[r2SCAN] NaMnW2O8 (space group P-1): G-modulus = 49 GPa, Young's modulus E = 125 GPa
[r2SCAN] Zr4Co7Sn4 (space group P-43m): G-modulus = 79 GPa, Young's modulus E = 202 GPa